Calculations on a single O atom inserted into amorphous W$_{64}$B$_{20}$N$_{16}$ (mean over cells) with r2SCAN on a learned potential's geometries (remark: a learned potential made the glass; too high, as those sites weren't relaxed in DFT) yield a median energy of metastable sites above the most stable site of 2.44 eV.
Calculations on an extra B atom in amorphous Ti37Al27C36 (mean over cells) with r2SCAN on a learned potential's geometries (remark: a learned potential made the glass; too high, as those sites weren't relaxed in DFT) yield a median energy of metastable sites above the most stable site of 2.19 eV.